## Nb4Pd3PtGe4 [Pm, no. 6]
PBEsol results
average volume per atom: 16 Å³ per atom

## Pd4NiAl5 [P4/mmm]
SevenNet-0 (machine-learned potential) results
min. optical phonon freq. at Γ (imag. as negative): 49.09 cm^-1

## TiHf5C5N [P2/m, no. 10], neutral nitrogen self-interstitial, pure-element reservoirs, 24-atom supercell
r2SCAN results
ΔEf: 3.1 eV

## TiV8Mo3 [P3m1, no. 156]
r2SCAN results
density of states N(E) averaged over approximately EF ± 0.4 eV: 0.728 states/eV per atom

## CdZn4Se4Te(11-20) surface [R3m, no. 160], t_film = 8.2 Å
HSE06 results
calculated smallest valence-to-conduction band gap at the same k-point: 2.448 eV

## Tl2Cu2ZrS4 [C2/m]
HSE06 results
formation enthalpy: -0.9 eV atom⁻¹

## AgMnBr3 [C2/m, no. 12]
r2SCAN results
formation enthalpy: -1.0 eV atom⁻¹

## TiMoCN [P-3m1, no. 164], substitutional niobium on the titanium site (next to 6 N), sublattice concentration 1/8
r2SCAN results
substitution energy E_sub: 1.2 eV

## InGa3Al3Sb7 [P1, no. 1], neutral oxygen interstitial, pure-element reservoirs, 28-atom supercell
PBEsol results
ΔEf: -2.1 eV

## YScGe2(010) surface [Pmc2_1, no. 26], t_film = 11.1 Å
HSE06 results
density of states N(E) averaged over approximately EF ± 0.2 eV: 0.495 states/eV per atom

## Ca4Ag16BiSb3 [P-43m, no. 215]
PBEsol results
formation enthalpy: -0.3 eV atom⁻¹

## Fe4IrCoSi2 [P-4m2, no. 115], substitutional tin on the silicon site, sublattice concentration 1/8
HSE12s results
density of states N(E) averaged over approximately EF ± 0.4 eV: 0.196 states/eV per atom
spin polarization ratio near the Fermi energy: 18.10 %
total spin moment per cell: 54.01 μ_B
largest local magnetic moment (spin contribution): 3.399 μ_B

## MgY2CoO6(11-20) surface [R-3, no. 148], t_film = 10.8 Å
r2SCAN+rVV10 results
E_vac − E_VBM: 6.0 eV

## LiAg3Cl4 [I-42m, no. 121]
GFN1-xTB (tight binding) results
electron effective mass: 1.07 m0

## RbKN4(010) surface [C2/m, no. 12], t_film = 8.9 Å
PBEsol results
specific surface energy: 0.3 J/m2

## barium disilicide [Pnma, no. 62], substitutional bromine on the silicon site (site 1 of 3), sublattice concentration 1/16
M06-SX results
remark: doubtful: a missing or small moment may come from starting with too little spin, or none
calculated largest eigenvalue gap in the neighborhood of the Fermi level: 0.523 eV
calculated energy gap between occupied and unoccupied states: 0.000 eV
total spin moment per cell: 0.000 μ_B
largest local magnetic moment (spin contribution): 0.000 μ_B
measured: undoped BaSi2 (orthorhombic BaSi2 type, Pnma): band gap 1.3 eV (300 K, indirect)